Simulation summary

[r2SCAN+rVV10] Al2BiLuO6 [P4/mmm] (remark: doubtful): reciprocal of the direction-averaged inverse hole effective mass = 1.049 mₑ
[GGA-PBE] ordered MoSe0.5Te1.5 [P3m1]: reciprocal of the direction-averaged inverse hole effective mass = 1.344 mₑ